Simulation summary

We ran ωB97X-D3(BJ) on gaseous CHCl2Br (name: bromodichloromethane) and found that its θ_Cl-C-H is 108 deg.